Calculations on Al3NP2 [P3m1] with PET-OMat-S (machine-learned potential) yield a Hill-averaged shear modulus GH of 45.38 GPa, a VRH Young's modulus of 117.5 GPa, a c11 of 147.7 GPa, a c12 of 59.55 GPa, a c13 of 59.86 GPa and a c33 of 213.6 GPa.
With PBEsol, we obtain for intermetallic LuNiBi [F-43m] (cell parameters taken from LuNiSb) a Hill-averaged shear modulus GH of 69.96 GPa, a VRH Young's modulus of 177.3 GPa, a c11 of 240.3 GPa, a c12 of 70.31 GPa, a c44 of 61.42 GPa and a largest local spin magnetic moment μ_spin of 0.000 μB.